Simulation summary

Crystal  Space group  System  Functional  Remark  Result
elementary step MoOBr<sub>4</sub>* + * → MoOBr<sub>3</sub>* + Br* on Mo(321)  -  -  harmonic transition-state theory on r²SCAN+rVV10//rev-vdW-DF2  the same calculation in rev-vdW-DF2 missed its lab check on barriers  log10 of the forward rate constant in s⁻¹ (200 °C) 11.9; log10 of the forward rate constant in s⁻¹ (300 °C) 12.0; log10 of the forward rate constant in s⁻¹ (400 °C) 12.0; log10 of the backward rate constant in s⁻¹ (300 °C, per site at unit coverages) -11.0; log10 of the reaction probability per collision from the gas (300 °C) 0.0
slab model of the tetragonal ZrO<sub>2</sub> (112) surface (P42/nmc, free-standing, 8 cation layers)  -  indexed with a = 3.6 Å, b = 3.6 Å, c = 5.2 Å, coverage of 1 HCl per 37 Å² on each surface  PBEsol on r²SCAN+rVV10 geometries  not checked against measurements; it may have no barrier to the lower form; only metastable  surface energy (mean of both faces, relative to the crystal and free HCl at 0 K) 0.55 J/m2; energy relative to the bulk monoclinic (P21/c) phase and free HCl at 0 K 237.9 meV per cation; energy change from the bare film (per HCl taken up, negative if favorable) -2.396 eV
Cu  Fm-3m  Ni<sub>Cu</sub> center  r²SCAN + defect scattering theory  -  residual resistivity in the dilute limit 0.723 μΩ cm per at.%
surface of polar Pca21 HfO<sub>2</sub> cut parallel to the (010) plane  -  polar axis c, bare, lowest termination found  r²SCAN+rVV10  not checked against measurements  surface energy 2.19 J/m²
molecular O<sub>2</sub> trapped interstitially in an amorphous In/Ga/Zn oxide, In:Ga:Zn = 2:3:1  -  cavity-adjacent position occupied in the 0 charge state by spin-triplet O<sub>2</sub>, both O atoms uncoordinated by metal  HSE06 (relaxed in HSE06)  a learned potential made the glass; not checked against measurements, and a related check on crystals missed; one site in one model  transition level below conduction band (0/-2) 0.68 eV
M-phase (P21/c) HfO<sub>2</sub> (-111) film with 6 layers of metal ions and vacuum on both sides  -  bare, doped with 1 Si for Hf per 44 Å² cell, dopants in the second cation layer  r²SCAN on r²SCAN+rVV10 geometries  the same calculation in r2SCAN+rVV10 missed its lab check  segregation energy from the film's middle (negative if favorable) -0.095 eV per Si
hydrogen loss from adsorbed Si<sub>2</sub>H<sub>6</sub> (Si<sub>2</sub>H<sub>6</sub>* → SiH<sub>3</sub>SiH<sub>2</sub>* + H*) on the Si-terminated C54-TiSi<sub>2</sub>(111) slab carrying 4.4 preadsorbed CH<sub>3</sub>CH(CH<sub>3</sub>)O/nm²  -  slab area 1.36 × 10⁻¹⁴ cm² per cell  RPBE//rev-vdW-DF2  the layer has a lower arrangement that the search missed; the surface itself rearranges; counts from the reactant's rearranged layer; the top may be too high, as its layer is in a higher form than the reactant's; the search may have missed a lower arrangement of the layer; the barrier may be far too high, as the top wasn't joined to the reactant; no saddle, as the path falls straight to the products; further bonds break past the saddle  energy of the proposed path's top relative to the gas-phase reactant 1.96 eV
amorphous InGaO_x (In/Ga = 2/1)  -  In atom (bonded to 6 O at 2.10 to 2.39 Å), sample 1, generated by quenching, no defect introduced  HSE06 on r²SCAN geometries  such values missed their lab check, which had only other elements; a learned potential made the glass  quadrupole coupling C_Q of ¹¹⁵In -153 MHz
gaseous W(NH2)2  -  name: diamidotungsten  r²SCAN-D4//ωB97X-D3(BJ)  not checked against measurements  anion vertical detachment energy 0.52 eV
Co-doped polar orthorhombic ZrO<sub>2</sub> (Pca2₁) with Co on 3.12% of cation sites and charge-compensating vacancies on 1.56% of O sites  -  zero stress, single Zr<sub>31</sub>CoO<sub>63</sub> SQS cell, homogeneous polarization switching with polar and spacer layers interchanged  r²SCAN+rVV10  -  volume per cation site (at the transition state) 33.94 Å³; theoretical band gap (at the transition state) 2.22 eV
gas-phase oxidative addition Pt(CH3)2(cod) + SiH2Cl2 → PtH(SiHCl2)(CH3)2(cod)  -  cod: 1,5-cyclooctadiene  r²SCAN-D4//ωB97X-D3(BJ)  the same calculation in ωB97M-V missed its lab check on transition metals' reaction enthalpies  reaction enthalpy at 298 K -18.3 kJ/mol
InP  -  Si<sub>P</sub> center, 1×10²⁰ cm⁻³ of defects in the -1 charge state, neglecting phonon-carrier scattering  PBEsol (partly with r²SCAN force constants) + T-matrix and Boltzmann transport  the same calculation in r2SCAN missed its lab check on dopants that give free carriers; the defect's scattering is probably a little low; the change in the bonds probably reaches beyond the atoms calculated  lattice thermal conductivity at 300 K (free paths limited by boundaries to 20 nm) 4.19 W/(m K); lattice thermal conductivity at 300 K (free paths limited by boundaries to 100 nm) 10.3 W/(m K); lattice thermal conductivity at 300 K (free paths limited by boundaries to 1000 nm) 23.5 W/(m K)
conversion of [Ni(H<sub>2</sub>O)<sub>6</sub>]²⁺ to [Ni(C<sub>10</sub>H<sub>8</sub>N<sub>2</sub>)(H<sub>2</sub>O)<sub>4</sub>]²⁺ in water with uptake of one C<sub>10</sub>H<sub>8</sub>N<sub>2</sub> and loss of 2 H<sub>2</sub>O  -  ligand, in any protonation state: 2,2′-bipyridine  r²SCAN-D4/SMD//B3LYP-D4 with no outer waters  the same calculation in ωB97M-V/SMD missed its lab check; the method's mean absolute error on like measurements is 8.8 log units  log10 of the binding constant at 25 °C 14.2
W(110) with adsorbed WHF<sub>5</sub>  -  -  rev-vdW-DF2  some starts fell apart, so it may be short-lived  net Bader charge on the adsorbate -1.72 e; work function change on adsorption (one adsorbate per 1.14 nm²) 0.77 eV; highest harmonic wavenumber of the adsorbate 1380 cm-1
adlayer of Cp on Si-terminated tetragonal MoSi2(112)  -  slab area 1.65 × 10⁻¹⁴ cm² per cell  rev-vdW-DF2  -  work function (4.2 per nm²) 4.53 eV; mean Bader charge per adsorbate (4.2 per nm²) -0.61 e; work function (4.8 per nm²) 4.45 eV; mean Bader charge per adsorbate (4.8 per nm²) -0.61 e
gas-phase dissociative electron attachment e⁻ + InMe(NMe3) → In(NMe3)⁻ + CH3  -  -  ωB97M-V//ωB97X-D3(BJ)  not checked against measurements  thermochemical threshold energy at 0 K 2.37 eV